{"formula": "PtAuIn2Ge2", "sg": "R-3m", "case": "-0.8% uniaxial strain along [11-20]", "xc": "SevenNet-l3i5 (machine-learned potential)", "atomic volume [Å^3/atom]": 22.2}
{"formula": "Pb₂HfTiO₆", "sg": "I4/m, tetragonal", "case": "-1.5% uniaxial strain along [100]", "xc": "PBE", "atomic volume [Å^3/atom]": 13.2}